DFT results

MoSi2 [I4/mmm], 0.2 at.% excess Mo / RPBE + dilute-defect thermodynamics (remark: the same calculation in r2SCAN missed its lab check on diffusion in compounds; may not be converged with the cell's size) / in-plane (⟂ c) effective diffusion activation energy at 300 °C, Si vacancy mechanism, including formation and migration terms 1.35 eV / E$_a$ = E$_f$ + E$_m$ for diffusion in the ab plane mediated by Mo antisite-vacancy pairs at 300 °C, effective value 1.18 eV / basal-plane apparent activation energy for diffusion by the Si interstitial mechanism at 300 °C, formation plus migration 6.49 eV